Crystal  Case  Method  Remark  O vacancy filling energy relative to ½F$_{2}$ (q = 0 empty, q = +1 filled, E$_{F}$ at the CBM, negative if exothermic) [eV]  O vacancy filling energy relative to ½F$_{2}$ (q = +2 empty, q = +1 filled, E$_{F}$ at the CBM, negative if exothermic) [eV]
F_O in amorphous In-Ga-Zn-O (In:Ga:Zn = 3:1:2)  O site, originally CN = 4 with r(O–In) = 2.10, 2.18, 2.21, 2.27 Å  r2SCAN  a learned potential made the glass; not checked against measurements; one site in one model  -5.43  -4.60
F_O defect in a-Ga-Zn-O (Ga/Zn = 1/5)  oxygen site, original nearest neighbors: Ga 1.84 Å, Zn 1.96 Å, Zn 2.06 Å, Zn 2.15 Å  HSE06 (relaxed in HSE06)  a learned potential made the glass; not checked against measurements; one site in one model  -3.77  -5.53